Simulation summary

junction between germanium and silicon (substrate: Si0.5Ge0.5(001)); HSE06 + SOC; conduction-band edge of Si above that of Ge -0.674 eV; valence-band edge of Ge above that of Si 0.785 eV; calculated band gap Eg of Ge 0.681 eV; calculated band gap Eg of Si 0.793 eV; vs experiment: the interface of Ge with Si: valence band offset 0.78 eV (in size, unstrained, derived from SiGe alloy core levels assumed as reference, spatially resolved EELS); the interface of Si with Ge: conduction band offset 0.15 eV (in size, n-N heterojunction, current-voltage)
junction between Si0.625Ge0.28125Sn0.09375 and Si0.65625Ge0.25Sn0.09375 (substrate: Ge(001)); HSE06 + SOC; conduction-band edge of Si0.65625Ge0.25Sn0.09375 above that of Si0.625Ge0.28125Sn0.09375 -0.0394 eV; valence-band edge of Si0.625Ge0.28125Sn0.09375 above that of Si0.65625Ge0.25Sn0.09375 -0.0271 eV; calculated band gap Eg of Si0.625Ge0.28125Sn0.09375 0.731 eV; calculated band gap Eg of Si0.65625Ge0.25Sn0.09375 0.665 eV
junction between In0.1875Al0.625Ga0.1875N and AlxGa1−xN (x = 0.625) (substrate: Al0.625Ga0.375N(10−10)); HSE06 + SOC; conduction-band edge of Al0.625Ga0.375N above that of In0.1875Al0.625Ga0.1875N 0.614 eV; calculated band gap Eg of In0.1875Al0.625Ga0.1875N 3.76 eV; calculated band gap Eg of Al0.625Ga0.375N 4.62 eV
InSb/InAs0.1875Sb0.8125 on InSb(001); HSE06 + SOC (remark: a layer has next to no gap); conduction-band edge of InAs0.1875Sb0.8125 above that of InSb -0.225 eV; valence-band edge of InSb above that of InAs0.1875Sb0.8125 0.0178 eV; calculated band gap Eg of InSb 0.0771 eV; calculated band gap Eg of InAs0.1875Sb0.8125 -0.130 eV
Zn0.25Mg0.75S/ZnS0.625Se0.375 on Zn0.6875Cd0.3125S(110); HSE06 + SOC; conduction-band edge of ZnS0.625Se0.375 above that of Zn0.25Mg0.75S -0.365 eV; valence-band edge of Zn0.25Mg0.75S above that of ZnS0.625Se0.375 -1.00 eV; calculated band gap Eg of Zn0.25Mg0.75S 4.14 eV; calculated band gap Eg of ZnS0.625Se0.375 2.77 eV
junction between AlxGa1−xAs (x = 0.75) and Al0.0625Ga0.9375As0.875Sb0.125 (substrate: GaAs(001)); HSE06 + SOC; conduction-band edge of Al0.0625Ga0.9375As0.875Sb0.125 above that of Al0.75Ga0.25As -0.189 eV; valence-band edge of Al0.75Ga0.25As above that of Al0.0625Ga0.9375As0.875Sb0.125 -0.622 eV; calculated band gap Eg of Al0.75Ga0.25As 1.96 eV; calculated band gap Eg of Al0.0625Ga0.9375As0.875Sb0.125 1.15 eV
junction between indium phosphide and InAs1−xPx (x = 0.75) (substrate: InP(001)); HSE06 + SOC; conduction-band edge of InAs0.25P0.75 above that of InP -0.115 eV; valence-band edge of InP above that of InAs0.25P0.75 -0.176 eV; calculated band gap Eg of InP 1.38 eV; calculated band gap Eg of InAs0.25P0.75 1.09 eV
junction between InAs1−xPx (x = 0.875) and InxAl1−xAs (x = 0.3125) (substrate: GaAs0.75Sb0.25(001)); HSE06 + SOC; conduction-band edge of In0.3125Al0.6875As above that of InAs0.125P0.875 0.604 eV; valence-band edge of InAs0.125P0.875 above that of In0.3125Al0.6875As 0.0378 eV; calculated band gap Eg of InAs0.125P0.875 1.26 eV; calculated band gap Eg of In0.3125Al0.6875As 1.90 eV
junction between potassium tantalate and K0.5Na0.5Ta0.25Sb0.75O3 (substrate: NdScO3(001)); a dielectric-dependent hybrid + SOC (remark: this method failed a lab check: barrier for electrons); conduction-band edge of K0.5Na0.5Ta0.25Sb0.75O3 above that of KTaO3 -0.819 eV
junction between In0.6875Al0.1875Ga0.125P and Al0.8125Ga0.1875P0.75Sb0.25 (substrate: GaAs(001)); HSE06 + SOC; conduction-band edge of Al0.8125Ga0.1875P0.75Sb0.25 above that of In0.6875Al0.1875Ga0.125P -0.182 eV; valence-band edge of In0.6875Al0.1875Ga0.125P above that of Al0.8125Ga0.1875P0.75Sb0.25 -0.253 eV; calculated band gap Eg of In0.6875Al0.1875Ga0.125P 1.96 eV; calculated band gap Eg of Al0.8125Ga0.1875P0.75Sb0.25 1.53 eV
junction between InP1−xSbx (x = 0.9375) and magnesium telluride (substrate: MgTe(110)); HSE06 + SOC (remark: this method failed a lab check: barrier for electrons); conduction-band edge of MgTe above that of InP0.0625Sb0.9375 1.38 eV
In0.9375Ga0.0625P/Al0.1875Ga0.8125As on AlAs(110); HSE06 + SOC; conduction-band edge of Al0.1875Ga0.8125As above that of In0.9375Ga0.0625P 0.213 eV; valence-band edge of In0.9375Ga0.0625P above that of Al0.1875Ga0.8125As -0.142 eV; calculated band gap Eg of In0.9375Ga0.0625P 1.43 eV; calculated band gap Eg of Al0.1875Ga0.8125As 1.50 eV
junction between lanthanum indate and yttrium indium oxide (substrate: BaSn0.5Ti0.5O3(001)); a dielectric-dependent hybrid + SOC (remark: this method failed a lab check: barrier for electrons); conduction-band edge of YInO3 above that of LaInO3 -0.258 eV
junction between ZnxCd1−xSe (x = 0.25) and Cd0.5625Mg0.4375S0.6875Se0.3125 (substrate: InP(001)); HSE06 + SOC; conduction-band edge of Cd0.5625Mg0.4375S0.6875Se0.3125 above that of Zn0.25Cd0.75Se 0.422 eV; valence-band edge of Zn0.25Cd0.75Se above that of Cd0.5625Mg0.4375S0.6875Se0.3125 0.716 eV; calculated band gap Eg of Zn0.25Cd0.75Se 1.51 eV; calculated band gap Eg of Cd0.5625Mg0.4375S0.6875Se0.3125 2.64 eV
junction between In0.1875Ga0.8125As0.6875P0.3125 and GaAs1−xPx (x = 0.1875) (substrate: GaAs(001)); HSE06 + SOC; conduction-band edge of GaAs0.8125P0.1875 above that of In0.1875Ga0.8125As0.6875P0.3125 0.114 eV; valence-band edge of In0.1875Ga0.8125As0.6875P0.3125 above that of GaAs0.8125P0.1875 -0.0411 eV; calculated band gap Eg of In0.1875Ga0.8125As0.6875P0.3125 1.39 eV; calculated band gap Eg of GaAs0.8125P0.1875 1.46 eV
junction between Si1−xGex (x = 0.40625) and Si1−xGex (x = 0.9375) (substrate: Ge(001)); HSE06 + SOC; conduction-band edge of Si0.0625Ge0.9375 above that of Si0.59375Ge0.40625 0.435 eV; valence-band edge of Si0.59375Ge0.40625 above that of Si0.0625Ge0.9375 -0.289 eV; calculated band gap Eg of Si0.59375Ge0.40625 0.614 eV; calculated band gap Eg of Si0.0625Ge0.9375 0.760 eV